GAM run on CaIrB in C2/m, #12, Ta_Ca, 1 out of 12 finished: average DOS within approximately ±0.4 eV of the Fermi level = 0.333 states/eV per atom
DFT-PBEsol run on Ca3PbH2 in Cmcm, #63, (110)-oriented surface, 20.8 Å thick film (remark: doubtful: the gap is so narrow that the bands may be crossed or inverted) finished: calculated minimum direct band gap = 0.091 eV